First-principles data

Crystal; Symmetry; Case; Theory; Remark; Result
O12Rb2Te3Ti; R-3m; -; r²SCAN; -; mean atomic volume 14.4 Å³/atom
Li3NiSb4O12; P1; -; r²SCAN; -; "shear modulus 96 GPa; tensile modulus 237 GPa"
Bi8GaIr7O32; P1; -; r2SCANh; the magnetic order is undecided; "largest site-resolved magnetic moment 0.77 Bohr magnetons; μ0M 0.04 T"
β-zinc molybdate; -; -; G₀W₀@r2SCAN; -; theoretical minimum direct gap minus fundamental gap from G0W0, excluding exciton binding 0.00 eV
C2CoSc; P4/nmm; (211) surface plane, treated as non-magnetic; r²SCAN; -; surface energy per unit area 2.06 J m⁻²
As2Te3O11; P-1; -; r2SCAN+rVV10; -; B0 38 GPa
Mg11PtSr; C2/m; -; r²SCAN; -; net magnetic moment μ 0.00 μB per atom
SrCaMgSi2O7; P21; -; r2SCAN+rVV10; -; "density 3.38 g/cc; formation energy with respect to competing phases 12 meV atom⁻¹; cohesive energy 6.24 eV/atom"
GaRh4Si3; R3; -; r²SCAN; -; net magnetic moment μ 0.00 μB per atom
B2CaGeO6; R-3; -; HSE06; -; theoretical lowest direct bandgap 6.94 eV
Cu3Ga3Se2Te4; C2; -; HSE06; -; "theoretical lowest direct bandgap 1.25 eV; theoretical SOC-corrected band gap 1.06 eV"
LaZn3Ge; I4mm; (112) surface; RPBE; -; N adsorption energy (RPBE) 0.20 eV
Ba3GaN3; P63/m; -; QSGW; -; theoretical band gap 1.93 eV
Ca5Ga6O14; Cmc21; -; r²SCAN; -; "depth of the hole polaron level 2.51 eV; self-trapping energy EST of a hole 1.08 eV; O-site self-trapped hole (STH) level above the valence band edge 2.51 eV"
defect chalcopyrite Al2HgTe4; -; -; r2SCAN+rVV10; -; mean atomic volume 32.1 Å³/atom
In3S5Tl; C2/m; -; HSE06; -; theoretical band gap 2.56 eV